{"formula": "IrTi", "sg": "#62", "xc": "r2SCAN+rVV10", "average DOS within approximately ±0.2 eV of the Fermi level [states/eV per atom]": 0.797}
{"formula": "Ca2Rh3Al", "sg": "R-3m", "xc": "optB88-vdW", "average DOS within approximately ±0.2 eV of the Fermi level [states/eV per atom]": 0.491}
{"formula": "SrN2", "sg": "I4/mmm", "xc": "r2SCAN", "average DOS within approximately ±0.2 eV of the Fermi level [states/eV per atom]": 0.502, "average vF [10⁵ m/s]": 5.217, "shear modulus (VRH average) [GPa]": 38.75, "modulus of elasticity (Hill average) [GPa]": 99.78, "elastic modulus C11 [GPa]": 109.0, "elastic modulus C12 [GPa]": 68.72}
{"formula": "C49 Ge2Hf", "case": "+1% strain applied along the [001] axis", "xc": "PBEsol", "average DOS within approximately ±0.2 eV of the Fermi level [states/eV per atom]": 0.265, "elastic strain energy [meV/atom]": 0.871, "σ (uniaxial, tension positive) [GPa]": 1.645}